Simulation summary

Compound, Space group, Case, Method, Remark, Surface energy per unit area [J m-2]
(11-20)-oriented rhombohedral In5 N1 P2 Sb2 surface, "R3m, No. 160", 4.2 Å film, rev-vdW-DF2, doubtful: it includes the strain energy of another functional's geometry, 0.34